DFT results

According to r²SCAN+rVV10, diamond(100)-(2×1), with one H on each dimer atom, after replacing 7.9 H per nm² by Cl (1.01 nm² cell) (remark: from a provisional projection) has a mean ICOHP of the intact back bonds to C before the modification (surface C bonded to 1 Cl of the added atoms) of -10.07 eV and a mean ICOHP of the intact back bonds to C after the modification (surface C bonded to 1 Cl of the added atoms) of -10.09 eV.